DFT results

crystal & system & functional & remark & mean Cl-Pd ICOHP (added Cl bonded to 2 Pd) [eV] & mean Cl-Pd bond order ICOBI (added Cl bonded to 2 Pd) \\
\hline
Cl-covered Pd(111) at a coverage of 11.4 Cl atoms/nm², starting from the clean surface & surface unit cell of 0.79 nm² & r2SCAN+rVV10 & a rebuilt layer, which a real surface needn't reach; from a provisional projection; its electronic state is in doubt; r2SCAN+rVV10's magnetism here may be an artefact & -2.23 & 0.37 \\